According to r2SCAN+rVV10, TlIn5Se7 in P21/m has a mean Tl Bader volume of 28.3 Å³, a mean In Bader volume of 19.0 Å³ and a mean Se Bader volume of 30.7 Å³.